Simulation summary

When MgS$_2$O$_7$ (P2$_1$) is calculated with DD-r²SCANH, the excess of the least direct gap over the band gap by DD-r2SCANH is 0.00 eV. We ran DD-r²SCANH with spin-orbit coupling on LiBiP$_2$O$_7$ (P1) and found that its excess of the least direct gap over the band gap by DD-r2SCANH is 0.13 eV. We ran DD-r²SCANH on NaLiMg$_2$F$_6$ (R3) and found that its excess of the least direct gap over the band gap by DD-r2SCANH is 0.01 eV. We ran DD-r²SCANH with spin-orbit coupling on Rb$_2$CuTaS$_4$ (C2) and found that its excess of the least direct gap over the band gap by DD-r2SCANH is 0.21 eV. When YbBrF (P4/nmm) is calculated with DD-r²SCANH with spin-orbit coupling, the excess of the least direct gap over the band gap by DD-r2SCANH is 0.00 eV. We ran DD-r²SCANH with spin-orbit coupling on Cs2LiPO4 (Cmc21) and found that its excess of the least direct gap over the band gap by DD-r2SCANH is 0.01 eV. We ran DD-r²SCANH with spin-orbit coupling on Cs2NbOF5 (I4mm) and found that its excess of the least direct gap over the band gap by DD-r2SCANH is 0.01 eV. When Cs2PbTa2O7 (Fmm2) is calculated with DD-r²SCANH with spin-orbit coupling, the excess of the least direct gap over the band gap by DD-r2SCANH is 0.63 eV. We ran DD-r²SCANH with spin-orbit coupling on claudetite (As2O3) (P21/c) and found that its excess of the least direct gap over the band gap by DD-r2SCANH is 0.22 eV. When quartz-type BPO$_4$ is calculated with DD-r²SCANH, the excess of the least direct gap over the band gap by DD-r2SCANH is 0.17 eV. We ran DD-r²SCANH with spin-orbit coupling on vacancy-ordered double perovskite Cs$_2$HfBr$_6$ and found that its excess of the least direct gap over the band gap by DD-r2SCANH is 0.00 eV. We ran DD-r²SCANH with spin-orbit coupling on Sr$_2$CuO$_2$Br (R$\bar{3}$m) and found that its excess of the least direct gap over the band gap by DD-r2SCANH is 0.06 eV. We ran DD-r²SCANH with spin-orbit coupling on SrSeO$_4$ (P2$_1$/c) and found that its excess of the least direct gap over the band gap by DD-r2SCANH is 0.03 eV. When Rb2PtCl6 (Fm-3m) is calculated with DD-r²SCANH with spin-orbit coupling, the excess of the least direct gap over the band gap by DD-r2SCANH is 0.00 eV. We ran DD-r²SCANH with spin-orbit coupling on K$_2$PbO$_3$ (Cmc2$_1$) and found that its excess of the least direct gap over the band gap by DD-r2SCANH is 0.01 eV. We ran DD-r²SCANH on MgP$_2$O$_6$ (I$\bar{4}$2m) and found that its excess of the least direct gap over the band gap by DD-r2SCANH is 0.08 eV.